Calculated properties

According to vdW-DF3-opt2, Ti4AuZn (P4/mmm) has an average DOS within approximately ±0.2 eV of the Fermi level of 0.717 states/eV per atom.